Calculated properties

Q: What does r2SCAN give for Al2Zr3Hf3 [R32]?
A: The DOS(EF) is 0.90 per eV per atom.

Q: What does r²SCAN+rVV10 give for Bi2Pb2KRb [Imm2]?
A: The CIELAB lightness is 89, the CIELAB a* (+ red, − green) is 0.00, the b* is 3 and the C* value in CIELAB color space is 4.

Q: What does r²SCAN+U give for CoYbO3 [Pnma]?
A: The density is 9.21 g/cm3.

Task: estimate the r2SCAN result for AgCrS2 [P63/mmc].
Answer: computed dE_g^dir/d ln V 1.55 eV, volume scaling exponent of the magnetic moment 0.48 and incompressibility K 70.7 GPa

Q: What does r²SCAN shifted to the HSE06 gap give for RaRu2O6 [P-31m]?
A: The computed offset of the absorption onset above the band gap is 0.16 eV, the direct absorption onset at α = 10 μm⁻¹ is 2.72 eV, the absorption coefficient at 589 nm from direct transitions is 0.00 per μm and the ideal solar conversion efficiency of a 0.5 micron thick PV cell without phonon-assisted absorption is 14.4 %.

Q: What does r²SCAN+rVV10 shifted to the HSE06 gap give for C2H8CaO6P2 [C2/c]?
A: The direct absorption onset at α = 1 μm⁻¹ is 7.78 eV, the computed offset of the absorption onset above the band gap is 0.41 eV, the direct absorption onset at α = 10 μm⁻¹ is 8.93 eV, the absorption coefficient at 589 nm from direct transitions is 0.00 per μm and the ideal solar conversion efficiency of a 0.5 micron thick PV cell without phonon-assisted absorption is 0.0 %.

Task: estimate the r²SCAN + spin-orbit coupling result for Zr3VF15 [R-3c].
Answer: orbital contribution to the V magnetic moment with spins oriented along the c axis -0.029 μB and orbital contribution to the V magnetic moment with spins oriented along the a axis -0.041 μB

Task: estimate the r2SCAN result for Al2ZnPt5 [Cmmm].
Answer: average Bader charge of Pt -0.99 e, average Bader charge of Zn 0.63 e and average Bader charge of Al 2.15 e

Task: estimate the r2SCAN result for ZrLaP2 [R-3m].
Answer: partial DOS of La 5d states at EF per eV and La atom 0.37, partial DOS of La 4f states at EF per eV and La atom 0.12, partial DOS of Zr 4d states at EF per eV and Zr atom 0.78 and partial DOS of P 3p states at EF per eV and P atom 0.11

Task: estimate the r2SCAN result for ZrLa2N2Te2 [I4/mmm].
Answer: r2SCAN band gap without spin-orbit coupling 0.74 eV

Task: estimate the r²SCAN+rVV10 result for BeCsI3 [C2/m].
Answer: elastic constant C11 18.6 GPa, elastic constant C12 9.6 GPa, elastic constant C13 6.2 GPa, elastic constant C22 23.7 GPa, elastic constant C23 10.1 GPa and elastic constant C33 18.6 GPa

Task: estimate the r2SCAN result for Sn2Hf [Fddd].
Answer: 5d orbital population per Hf atom (occupied states) 3.3, centroid of the occupied Hf 5d PDOS (EF = 0) -2.12 eV, 5s orbital population per Sn atom (occupied states) 1.4, centroid of the occupied Sn 5s PDOS (EF = 0) -7.50 eV, 5p orbital population per Sn atom (occupied states) 2.6 and centroid of the occupied Sn 5p PDOS (EF = 0) -3.42 eV